Computed values

LaIr2Ga2 (P4/nmm) / r²SCAN / CIE 1976 lightness 79 / CIELAB red-green coordinate a* 1 / yellowness (b*) -1 / C*_ab 1
BaAc2Tl3 (P4/mmm, No. 123) / r²SCAN / CIE 1976 lightness 85 / CIELAB red-green coordinate a* -2 / yellowness (b*) 6 / C*_ab 6
La2Ni4AgP3 (P-4m2, No. 115) / r²SCAN / CIE 1976 lightness 73 / CIELAB red-green coordinate a* 0.00 / yellowness (b*) 0.00 / C*_ab 0.00
La3Mg2Ga4 (C2/m) / r²SCAN / CIE 1976 lightness 78 / CIELAB red-green coordinate a* -1 / yellowness (b*) 0.00 / C*_ab 1
Sc3Cu4Ga2 (P-3m1, No. 164) / r²SCAN / CIE 1976 lightness 76 / CIELAB red-green coordinate a* 2 / yellowness (b*) 5 / C*_ab 6
ZrVPt6 (P4/mmm, No. 123) / r²SCAN / CIE 1976 lightness 82 / CIELAB red-green coordinate a* 1 / yellowness (b*) -1 / C*_ab 1
BaLa3Ru (C2/m, No. 12) / r²SCAN / CIE 1976 lightness 77 / CIELAB red-green coordinate a* 2 / yellowness (b*) 1 / C*_ab 2
V2WRu9 (R3m, No. 160) / r²SCAN / CIE 1976 lightness 86 / CIELAB red-green coordinate a* 0.00 / yellowness (b*) -1 / C*_ab 1
Y2Fe3Co (R-3m, No. 166) / r²SCAN / CIE 1976 lightness 79 / CIELAB red-green coordinate a* 1 / yellowness (b*) 4 / C*_ab 4
Ti4Mn3Rh (Pmmm) / r²SCAN / CIE 1976 lightness 77 / CIELAB red-green coordinate a* 2 / yellowness (b*) 0.00 / C*_ab 2
V2WRu (P4/mmm, No. 123) / r²SCAN / CIE 1976 lightness 82 / CIELAB red-green coordinate a* 0.00 / yellowness (b*) -1 / C*_ab 1
CoB (I41/amd) / r²SCAN / CIE 1976 lightness 82 / CIELAB red-green coordinate a* -3 / yellowness (b*) 11 / C*_ab 11
Sc3Ge2 (P4/mbm, No. 127) / r²SCAN / CIE 1976 lightness 75 / CIELAB red-green coordinate a* -1 / yellowness (b*) 4 / C*_ab 5
Sc3Cu8In (P3m1, No. 156) / r²SCAN / CIE 1976 lightness 80 / CIELAB red-green coordinate a* 2 / yellowness (b*) 3 / C*_ab 4
Ca3Y3Si4 (Amm2, No. 38) / r²SCAN / CIE 1976 lightness 72 / CIELAB red-green coordinate a* 0.00 / yellowness (b*) -2 / C*_ab 2
Sr2Au2SbAs (P-6m2, No. 187) / r²SCAN+rVV10 / CIE 1976 lightness 76 / CIELAB red-green coordinate a* -2 / yellowness (b*) 3 / C*_ab 4